DFT results

* gaseous Te2⁻, doublet, anion of: ditellurium: ωB97X-D3(BJ) d(Te–Te) 2.602 Å